Computed values

bare Ru(0001) versus amorphous SiO2 with 4.1 OH per nm², initial uptake of bis(2,4-dimethylpentadienyl)ruthenium with no inhibitor, precursor at 10 Pa by transition-state theory on rev-vdW-DF2//r2SCAN+rVV10 (no better than guessing on published processes) (remark: this method missed its lab check on sticking probabilities; first steps on ideal surfaces, not a film's selectivity; one patch of a glass that a learned potential made; the slab has a lower form; this approach missed its lab check on selectivity; uptake on Ru(0001) may be too high; uptake on SiO2 is rough) → log10 of the uptake rate on Ru(0001) over that on SiO2 (150 °C) 9.5, log10 of the uptake rate on Ru(0001) over that on SiO2 (250 °C) 8.4, log10 of the uptake rate on Ru(0001) over that on SiO2 (350 °C) 7.9